Calculated properties

hexagonal Ru in No. 194, H-N pair (interstitial H and interstitial N), pair at 2.75 Å in a cell of 96 lattice sites, bridged by 2 host atoms, 6 Ru in the first shell of H, 6 in that of N
functional: r2SCAN meta-GGA
change in relaxation volume upon pair formation: -0.1 Å³
largest displacement among the host lattice atoms: 0.12 Å
QTAIM atomic charge q(H): -0.20 e
closest H-Ru contact: 1.91 Å
QTAIM atomic charge q(N): -1.09 e
closest N-Ru contact: 2.00 Å

bare copper (100) substrate, band of the Mo-O stretch of O bonded to two Cu and Mo (one mode per cell) at the reacting site after the step MoO2Cl2 → MoO2Cl* + Cl*, 1.0 nm² surface cell
functional: GGA-PBEsol
remark: not checked against measurements; the product may have lower forms
per-cell infrared absorption intensity for light polarized normal to the surface: 0.1 km/mol